DFT results

Calculations on Pt₂Ni₃Pb₄ (P3m1) (at 9 gigapascals) with HSEsol yield a volume per atom of 17 Å^3/atom.

With HSE, we obtain for Fr₃KBr₄ (Cmmm) ([010] axis strained uniaxially by -1.5%) a volume per atom of 48 Å^3/atom.

With PET-MAD-S 1.6+D3(BJ) (machine-learned potential), we obtain for Ti₃PtS₈ (R-3m) (at 4.5 gigapascals) a volume per atom of 18 Å^3/atom.

Calculations on Mg₂Hg₆S₅Se₃ (P3m1) with MACE-MPA-0+D3(BJ) (machine-learned potential) yield a volume per atom of 26 Å^3/atom.